Computed values

Formula & Space group & Theory & Calculated electronic band gap [eV] & observed \\
\hline
Cu2O & Pn-3m, cubic & HSE06 with spin-orbit coupling & 1.92 & band gap 2.17 eV (300 K, direct) \\
Ti4Ge2C3 & R-3m, rhombohedral & r2SCAN & 0.00 & - \\
Al2SnSe4 & Cccm, orthorhombic & HSE06 & 2.35 & - \\
Ti5Ru10Sn2Si3 & C2/m, monoclinic & HSE06 & 0.76 & - \\
Mg3HfTa6O20 & P2/c, monoclinic & HSE06 & 5.83 & - \\
Ta3O6N & Cm, monoclinic & HSE06 & 3.38 & - \\
ordered Ga0.5Al0.5Te & P-6m2, hexagonal & DD-RSH-CAM with spin-orbit coupling & 1.10 & - \\
Pt15TcPS15 & P1, triclinic & HSE06 & 0.89 & - \\
LiSiSe2 & P-1, triclinic & r²SCANh & 2.64 & - \\
Be2AuAlTe4 & I-42m, tetragonal & HSE06+D3 & 1.95 & - \\
ScW4N6 & P-31m, trigonal & r2SCAN & 0.00 & - \\
CuInSi4P4 & P1, triclinic & DD-r²SCANH with spin-orbit coupling & 1.36 & - \\
rock salt MgTe & - & r2SCAN & 0.99 & MgTe (phase not stated): band gap 3.49 eV \\
CuSc5Hf2Ta8O32 & P2 & HSE06 & 2.80 & - \\
AlGeSe & P-3m1, trigonal & HSE06 & 1.13 & - \\
La3IrO6 & R-3 & HSE06 & 3.40 & - \\